Calculated properties

[r2SCAN] rutile TiO2 in P42/mnm, Ge substituting for O, 1 in 32 (remark: doubtful: two programs disagree under PBEsol): cell spin magnetic moment = 4 Bohr magnetons, maximum spin magnetic moment on a single atom = 0.378 Bohr magnetons
[r2SCAN] monoclinic LiTiP₂O₇ (lithium titanium pyrophosphate) in P2₁, monoclinic, neutral oxygen vacancy (site 6 of 7), periodic cell with 44 atoms: mean outward displacement of first-shell atoms from the defect site = -0.246 Å, maximum host-atom displacement = 0.515 Å
[r2SCAN] TiPo in P63/mmc: lattice parameter a = 3.824 Å, lattice parameter c = 7.446 Å; vs measured: a = 3.992, c = 6.569 Å (NiAs type, 298 K)
[HSE06] monoclinic Sr₈Ta₄PN₁₁ in C2, monoclinic: computed largest gap near EF = 3.014 eV, computed highest occupied to lowest unoccupied eigenvalue gap = 3.014 eV
[r2SCAN] orthorhombic Sc₂SbSe in Pmmn, orthorhombic: lattice parameter a = 4.022 Å, unit cell dimension b = 6.666 Å, lattice parameter c = 7.007 Å, calculated density = 5.139 g/cm^3, avg. NN distance rNN = 2.821 Å, shortest interatomic distance = 2.793 Å
[LDA] rhombohedral Li₂AgTlCl₆ in R3, rhombohedral, substitutional tin on the thallium site, sublattice concentration 1/4 (remark: doubtful: it includes the strain energy of another functional's geometry): substitution energy E_sub = -0.70 eV
[GW (G₀W₀@PBEsol)] KRhSe2 in P-3m1, (10-10) surface, 16.5 Å film: computed electronic band gap = 1.17 eV
[PBEsol] monoclinic Hg₂Ge₂P₃As in C2, monoclinic, substitutional sulfur on the phosphorus site (site 2 of 2), sublattice concentration 1/12 (remark: doubtful): substitution energy E_sub = -0.03 eV
[HSE06] tetragonal HfTaC₂ in P4/nmm, tetragonal, (100) surface, 8.0 Å thick layer: computed electronic band gap = 0.00 eV
[r2SCAN+rVV10] tetragonal Sc₁₂ZnIn₃ in P4/mmm, tetragonal, substitutional magnesium on the indium site (site 2 of 2), sublattice concentration 1/6: DOS near EF (about ±0.4 eV) = 1.359 states/eV per atom
[HSE12s] rhombohedral Ga₂Al₃As₂Sb₃ in R3m, rhombohedral: computed electronic band gap = 0.48 eV
[SG4] tetragonal TiGaAl in I4₁/amd, tetragonal, (001) surface, 6.0 Å thick layer: specific surface energy = 1.86 J/m²
[HISS] Sr2ZnPAs in P21/m, (100) surface, 7.0 Å film (remark: doubtful: it includes the strain energy of another functional's geometry): specific surface energy = 0.38 J/m²
[HSE06] triclinic MgV₄O₁₀ in P-1, triclinic, neutral vanadium vacancy (6-fold site), 30 atoms per supercell, pure elements as reference: energy of formation = 10.08 eV
[r2SCAN] hexagonal Sc₆IrAs₂ in P-62m, hexagonal, (10-10) surface, 19.0 Å thick layer: WF = 3.06 eV
[r2SCAN+rVV10] hexagonal Ti₂Ge in P-62m, hexagonal: DOS near EF (about ±0.4 eV) = 0.628 states/eV per atom